Simulation summary

Cr2SiO4 (Fddd) by HSE06 -> E_form -2.35 eV per atom
YMoC2 (Pnma) by the RPA on the rivals' mixture (on r2SCAN's orbitals) -> energy relative to the competing phase assemblage in the random-phase approximation 26 meV per atom
Cu2HgGeSe2S2 (C2) by HSE06 -> computed bandgap energy 0.79 eV
HfZn (Pm-3m), (210) facet by r²SCAN -> surface energy 2.12 J m⁻²
FeVSbO6 (P4_2nm) by r2SCAN+U -> crystallographic density D_x 5.63 g/cm^3, ΔE vs. competing phases -3 meV per atom
La3Nb8O24 (C2/m) by r²SCAN -> crystallographic density D_x 5.22 g/cm^3, ΔE vs. competing phases 12 meV per atom, energy of cohesion 6.90 eV per atom, total density of states (TDOS) at E_F 0.08 per eV per atom
thortveitite-type Sc2Ge2O7 (C2/m) by DD-RSH-CAM with spin-orbit coupling -> computed bandgap energy 7.98 eV
Gd2BiO2 (I4/mmm) by r²SCAN -> E_form -2.87 eV per atom